At the r²SCAN+SOC level, Sr3CaRuN4 (strontium calcium ruthenium nitride) (space group P1) (remark: doubtful: it includes the strain energy of another functional's geometry) shows a Ca4RuN4–Sr4RuN4 mixing energy (P-1 endmembers as reference) of 8.820 meV atom⁻¹.